Simulation summary

crystal	space group	system	theory	remark	result
Ru(0001) slab with an ordered (2×2) overlayer of O adatoms in threefold hcp positions (¼ monolayer)	-	C atom (bonded to N and 3 C; one of 2 alike) of intact adsorbed SiH2(NHtBu)2, adsorption density 0.57 nm⁻²	RPBE ΔSCF on r2SCAN+rVV10 geometries	not checked against measurements; at best metastable, as a reacted form is lower	core-level C 1s binding-energy shift (relative to C bonded to N and 3 C in gaseous SiH2(NHtBu)2, after adding the adsorbate-free surface's work function) -0.50 eV
(0001) surface of β-Si₃N₄ with NH₂ and NH coverages of 6.0 and 6.0 nm⁻²	-	C atom (in a molecule with no bond to the surface; bonded to O and Co; one of 6 alike) of intact adsorbed dicobalt hexacarbonyl tert-butylacetylene, adsorption density 0.67 nm⁻²	PBEsol ΔSCF on r2SCAN+rVV10 geometries	not checked against measurements; less sure, as electrons probably drifted into a level that the hole pulls down	core-level C 1s binding-energy shift (relative to C bonded to O and Co in gaseous CCTBA, a mean over 6 such atoms) -1.03 eV
Si(100)-(2×1), with one OH and one H on each dimer, and every OH on the same side of the row	-	C atom (in a molecule with no bond to the surface; bonded to 2 O and C) of intact adsorbed CF3COOH, coverage 0.85 per nm²	HSE06 ΔSCF on r2SCAN+rVV10 geometries	not checked against measurements; the surface is metastable, as it has a lower form; at best metastable, as a reacted form is lower; less sure, as electrons probably drifted into a level that the hole pulls down; a charge-transfer final state, so the main line may lie higher	C 1s BE shift (reference: C attached to C and 2 O in CF₃COOH vapor) -3.03 eV
bare monoclinic HfO2(001)	-	C atom (bonded to O and 2 C, and to O of the surface) of intact adsorbed hexafluoroacetylacetone (enol), coverage 0.95 per nm²	PBEsol ΔSCF on r2SCAN+rVV10 geometries	not checked against measurements; the surface is metastable, as it has a lower form; at best metastable, as a reacted form is lower; a bond of the surface opens	chemical shift in C 1s binding energy against C bonded to O and 2 C in gaseous 1,1,1,5,5,5-hexafluoro-2,4-pentanedione (bonds of 1.31, 1.36 and 1.52 Å to heavy atoms) 0.06 eV
pristine Ir(111)	-	C atom (in C14H17Ru; bonded to H, 2 C and Ru, and to Ir of the surface) of the adsorbed product of the step Ru(EtCp)2 → C14H17Ru* + H* (Ru(EtCp)2 dissociates at a C-H bond of an ethyl's CH3), adsorption density 0.98 nm⁻²	PBEsol ΔSCF on r2SCAN+rVV10 geometries	not checked against measurements; the product may have lower forms	core-level C 1s binding-energy shift (relative to C bonded to H, 2 C and Ru in gaseous Ru(EtCp)2, the lower in binding energy of 2 such, after adding the adsorbate-free surface's work function) 0.37 eV
amorphous SiO₂ (OSiMe3: 2.1 nm⁻², OH: 2.1 nm⁻²)	-	C atom (in C7H6O; bonded to H, O and C, and to C of the surface) of reacted benzaldehyde (turned into C8H9O (with CH3 from the slab, on Si)), adsorption density 0.69 nm⁻²	PBEsol ΔSCF on r2SCAN+rVV10 geometries	not checked against measurements; one small patch, and a learned potential made the glass; the surface is metastable, as it has a lower form; other products may be lower	core-level C 1s binding-energy shift (relative to C bonded to H, O and C in gaseous benzaldehyde) -1.54 eV
hydroxylated bixbyite In2O3(111), with 3.4 bridging OH per nm²	-	C atom (in C4H12NSi; bonded to 3 H and C; one of 2 alike) of the adsorbed product of the step O-H* + SiH2(NEt2)2 → O-SiH2(NEt2)* + HNEt2, coverage 0.56 per nm²	HSE06 ΔSCF on r2SCAN+rVV10 geometries	not checked against measurements; the product may have lower forms	shift in C 1s core-electron binding energy from that of C bonded to 3 H and C in gas-phase SiH2(NEt2)2 -1.13 eV
hydroxylated α-Al₂O₃(0001) surface with 5.1 terminal and 5.1 bridging OH groups per nm²	-	C atom (bonded to H and 2 C; one of 5 alike) of intact adsorbed aniline, adsorption density 0.73 nm⁻²	r2SCAN ΔSCF on r2SCAN+rVV10 geometries	not checked against measurements; at best metastable, as a reacted form is lower; a bond of the surface opens	core-electron binding-energy shift of C 1s relative to C bonded to H and 2 C in aniline vapour, averaged over 5 such atoms 1.33 eV; initial-state part of the C 1s shift (relative to C bonded to H and 2 C in gaseous aniline, a mean over 5 such atoms) 2.04 eV; final-state (screening) part of the C 1s shift (relative to C bonded to H and 2 C in gaseous aniline, a mean over 5 such atoms) -0.71 eV
hydroxylated w-ZnO(0001) with a bridging OH coverage of 5.6 nm⁻²	-	C atom (in C4H10Al; bonded to 3 H and C; 1.5 Å above the adsorbate-free surface's top heavy atom) of reacted AlEt3 (split into C4H10Al (on O) and C2H5 (on Zn)), adsorption density 0.92 nm⁻²	PBEsol ΔSCF on r2SCAN+rVV10 geometries	not checked against measurements; the slab has an unscreened polarization field; other products may be lower	C 1s BE shift from gas-phase Et3Al (reference atom: C bonded to 3 H and C) -2.25 eV
bare W(110)	-	C atom (bonded to H, 2 C and Ru, and to W of the surface; one of 2 alike) of intact adsorbed RuCp2, coverage 0.88 per nm²	r2SCAN ΔSCF on r2SCAN+rVV10 geometries	not checked against measurements; partly dissociated, with a bond stretched by over 18%	work-function-corrected C 1s BE shift (adsorbate-free surface Φ added) relative to C bonded to H, 2 C and Ru in gas-phase Ru(C5H5)2 -0.91 eV; initial-state part of the C 1s shift (relative to C bonded to H, 2 C and Ru in gaseous RuCp2, after adding the adsorbate-free surface's work function) 1.74 eV; final-state (screening) part of the C 1s shift (relative to C bonded to H, 2 C and Ru in gaseous RuCp2, after adding the adsorbate-free surface's work function) -2.65 eV
GaN(0001), with NH2 on three in four of the top Ga atoms and NH3 on the rest	-	C atom (in C5HF6O2, which has no bond to the surface; bonded to 3 F and C; one of 2 alike) of reacted hexafluoroacetylacetone (enol) (split into C5HF6O2 (with no bond to the surface) and H (on N)), coverage 0.95 per nm²	PBEsol ΔSCF on r2SCAN+rVV10 geometries	not checked against measurements; the slab has an unscreened polarization field; other products may be lower	C 1s binding energy shift referenced to gas-phase 1,1,1,5,5,5-hexafluoro-2,4-pentanedione (C bonded to 3 F and C), mean over 2 such atoms -2.88 eV
bare Mo(110)	-	C atom (bonded to H and 2 C, and to 2 Mo of the surface; one of 2 alike) of intact adsorbed (benzene)(1,3-cyclohexadiene)ruthenium, coverage 0.89 per nm²	RPBE ΔSCF on r2SCAN+rVV10 geometries	not checked against measurements; partly dissociated, with a bond stretched by over 18%	core-level C 1s binding-energy shift (relative to C bonded to H, 2 C and Ru in gaseous Ru(C6H6)(chd), a weighted mean over 7 such atoms, after adding the adsorbate-free surface's work function) -0.88 eV
SiO₂/4H-SiC stack with (0001) and (000-1) interfaces	-	C atom (bonded to 4 Si at 1.86 to 1.93 Å; 2.1 Å from the defect's centre; 6.3 Å into the 4H-SiC from the interface at the Si face (0001) of 4H-SiC) at a Si vacancy (charge -2; 5.8 Å into the 4H-SiC from the interface at the Si face (0001) of 4H-SiC) in a stack	r2SCAN ΔSCF on HSE06 geometries	atoms' shifts narrowly missed their lab check; one small model of the interface	XPS binding-energy shift of C 1s from the same atom's defect-free value -1.26 eV
4H-SiC	P63mc	P on C's site next to Sc on Si's site, 4H polytype, charge 0, on the C site with 4 Si at 1.89 Å and the Si site with 4 C at 1.88 to 1.89 Å, atom: C with 3 Si at 1.82 to 1.84 Å and 1 Sc at 2.08 Å, 2.1 Å from the defect	PBEsol ΔSCF on r2SCAN geometries	such values missed their lab check	C 1s core-level shift relative to the same site in the perfect crystal -1.03 eV; ΔE_B(C 1s) relative to the perfect-crystal C site average -1.05 eV
bare CoSi2(111), ending in a Si-Co-Si trilayer	-	C atom (bonded to 3 H and N; one of 8 alike) of intact adsorbed Zr(NMe2)4, coverage 0.91 per nm²	PBEsol ΔSCF on r2SCAN+rVV10 geometries	not checked against measurements	core-level C 1s binding-energy shift (relative to C bonded to 3 H and N in gaseous Zr(NMe2)4, a mean over 8 such atoms, after adding the adsorbate-free surface's work function) -0.26 eV
(111) surface of TiN with a full NH overlayer where the next nitrogen layer would lie	-	C atom (bonded to 3 H and Al; one of 2 alike) of intact adsorbed AlMe2(OiPr), adsorption density 1.08 nm⁻²	r2SCAN ΔSCF on r2SCAN+rVV10 geometries	not checked against measurements; an idealized termination; the hole is probably overscreened in this small cell	C 1s core-level shift vs. C bonded to 3 H and Al in gaseous AlMe2(OiPr) (adsorbate-free surface work function added) -3.21 eV; final-state (screening) part of the C 1s shift (relative to C bonded to 3 H and Al in gaseous AlMe2(OiPr), after adding the adsorbate-free surface's work function) -1.53 eV
pristine Cu(111)	-	C atom (in CH3; bonded to 3 H, and to 3 Cu of the surface) of the adsorbed product of the step Pt(MeCp)Me3 → Pt(MeCp)Me2* + Me*, adsorption density 1.14 nm⁻²	r2SCAN ΔSCF on r2SCAN+rVV10 geometries	not checked against measurements; the product may have lower forms	core-level C 1s binding-energy shift (relative to C bonded to 3 H and C in gaseous Pt(MeCp)Me3, after adding the adsorbate-free surface's work function) -2.18 eV; initial-state part of the C 1s shift (relative to C bonded to 3 H and C in gaseous Pt(MeCp)Me3, after adding the adsorbate-free surface's work function) 1.14 eV; final-state (screening) part of the C 1s shift (relative to C bonded to 3 H and C in gaseous Pt(MeCp)Me3, after adding the adsorbate-free surface's work function) -3.32 eV
hydroxylated (001) face of monoclinic-phase ZrO₂ bearing 7.5 bridging OH groups per square nanometer	-	C atom (in C9H21O3Ti; bonded to 3 H and C; one of 6 alike) of the adsorbed product of the step O-H* + Ti(OiPr)4 → O-Ti(OiPr)3* + iPrOH, adsorption density 0.93 nm⁻²	HSE06 ΔSCF on r2SCAN+rVV10 geometries	not checked against measurements; the product may have lower forms	core-level C 1s binding-energy shift (relative to C bonded to 3 H and C in gaseous Ti(OiPr)4) -0.44 eV
bare TiO₂ rutile (110) surface	-	C atom (in C6H14N; bonded to H, N and 2 C; one of 2 alike) of the adsorbed product of the step SiH3(NiPr2) → SiH3* + NiPr2*, adsorption density 0.87 nm⁻²	PBEsol ΔSCF on r2SCAN+rVV10 geometries	not checked against measurements; the product may have lower forms	core-level C 1s binding-energy shift (relative to C bonded to H, N and 2 C in gaseous SiH3(NiPr2)) -0.21 eV
pristine Rh(111)	-	C atom (in C4H10NSi; bonded to 3 H and C; one of 2 alike) of reacted SiH3(NEt2) (split into C4H10NSi (on Rh) and 3 × H (on Rh)), adsorption density 1.01 nm⁻²	r2SCAN ΔSCF on r2SCAN+rVV10 geometries	not checked against measurements; other products may be lower; the hole is probably overscreened in this small cell; a charge-transfer final state, so the main line may lie higher	core-level C 1s binding-energy shift (relative to C bonded to 3 H and C in gaseous SiH3(NEt2), after adding the adsorbate-free surface's work function) -0.73 eV; final-state (screening) part of the C 1s shift (relative to C bonded to 3 H and C in gaseous SiH3(NEt2), after adding the adsorbate-free surface's work function) -1.58 eV